Q: What does HSE06-D3(BJ)//r2SCAN+rVV10 with a CCSD(T) cluster correction give for the etch step (*O)SiF3 + CH3F(g) → *OCH3 + SiF4(g) (CH3F breaking the last Si-O back bond; once the site has reacted with 1 HF) on α-quartz SiO₂(0001) at a coverage of 9.7 F nm⁻² (1.44 nm² surface cell) (remark: not checked against measurements; other bonds change too)?
A: The E_rxn (non-interacting products minus non-interacting reactants) is -0.17 eV, the final-state energy relative to the separated reactants (products still adsorbed) is -0.35 eV and the desorption energy E_des of the volatile product is 0.18 eV.

Q: What does TASK on r2SCAN geometries give for heavily Be-doped 4H-SiC (P6_3mc) with 6.25% substitution on the Si sublattice (3.0×10²¹ cm⁻³) (periodically repeated neutral dopants, h site coordinated by 4 C, r2SCAN lattice constants of the pristine host, site symmetry 3m, no SOC) (remark: not checked against measurements; another form is close in energy, and other methods may prefer it; its carriers are neither clearly free nor bound)?
A: The M_tot per dopant is 0.47 μ_B, the μ(Be) is 0.03 μ_B and the magnetic moment on the atoms neighboring Be is 0.26 μ_B.

Q: What does r2SCAN+rVV10//rev-vdW-DF2 give for the reaction SiH4* → SiH3* + H* on Ni/Si-terminated NiSi(111) precovered with 1.3 iPr-amd per nm² (1.54 nm² cell, iPr-amd: N,N'-diisopropylacetamidinate) (remark: the same calculation in rev-vdW-DF2 missed its lab check on clean surfaces' barriers; no saddle was found on the path; the top lies below the separated reactants or products)?
A: The proposed-path E_max relative to infinitely separated product adsorbates is 1.06 eV.

Task: estimate the r2SCAN result for hydrogen interstitial (H_i) in a-Al-Sn-Zn-O with Al:Sn:Zn = 1:2:4 (q = +1, O–H group with O–Zn = 1.99 Å, O–Sn = 2.11, 2.48 Å, H···O = 1.68 Å to the next O) (remark: a learned potential made the glass; this method's wavenumbers just missed their lab check).
Answer: harmonic O–H stretch wavenumber 3217 1/cm, bond length d(O-H) 0.989 Å and Bader charge of the hydrogen atom 0.63 e

Q: What does harmonic transition-state theory on r2SCAN+rVV10//rev-vdW-DF2 give for oxygen-assisted abstraction NH₃* + O* → NH₂* + OH* on Ir(111) precovered with 9.7 O per nm² (surface cell area 1.03 nm²) (remark: the same calculation in rev-vdW-DF2 missed its lab check on clean surfaces' barriers; the layer rearranges into a higher form than its reference, and a lower one may exist; the search may have missed a lower arrangement of the layer)?
A: The log10 of the site-normalized forward rate constant in s⁻¹ at unit coverages, 200 °C is 4.8, the log10 of the site-normalized forward rate constant in s⁻¹ at unit coverages, 300 °C is 6.3, the log10 of the site-normalized forward rate constant in s⁻¹ at unit coverages, 400 °C is 7.3 and the log10(k_rev/s⁻¹) at 300 °C, per site at unit coverages is 11.7.

Q: What does r2SCAN on r2SCAN+rVV10 geometries give for 2H-WS₂ (P63/mmc) with a substitutional Fe_W density of 7.7×10²⁰ cm⁻³ (4.17% of the W sublattice) (bulk layered structure, periodic neutral dopants, host r2SCAN+rVV10 lattice, Wyckoff site symmetry -6m2, SOC off) (remark: not checked against measurements; another form is close in energy, and other methods may prefer it; one dopant per cell can't show mixed charge states)?
A: The number of free carriers per dopant atom in the host bands is 0.00.

Task: estimate the DD-PBE0 on r2SCAN geometries result for an excess Ir atom in borophosphosilicate glass with B/Si = 3/14 and P/Si = 2/14 (in charge state +2, E_F = (E_VBM + E_CBM)/2, averaged over the most favourable site per cell) (remark: not checked against measurements; the glass is a bond-switching model).
Answer: solution energy referenced to the isolated Ir atom -1.03 eV

Task: estimate the HSE06 on r2SCAN+rVV10 geometries result for a substrate-free Hf₀.₅Zr₀.₅O₂ film with a thickness of 2 cation layers, cut parallel to the (010) plane of the polar Pca21 crystal (c-axis polarization, alternating hafnium and zirconium planes, uncovered surfaces) (remark: not checked against measurements; it may have no barrier to the lower form; only metastable; the k-mesh can miss a band edge).
Answer: electron affinity (EA) based on the bulk conduction band edge, averaged over the top and bottom surfaces 2.31 eV